Calculated properties

1. O-vacancy defect near the SiO2–4H-SiC(11-20) interface, distance to interface 2 = 4.7 Å, in a-SiO2, Si coordination number 2: HSE06 hybrid DFT (remark: one site in one model; a metastable level; not converged with the cell's size; this method missed its lab check) ε(+2/+1) − E_VBM, 4H-SiC 1.79 eV, EC − ε(+2/+1) of 4H-SiC 1.35 eV, thermodynamic charge-state transition energy (+2/+1) measured from the valence band top of amorphous SiO2 4.00 eV, EC − Et (+2/+1, a-SiO2) 3.48 eV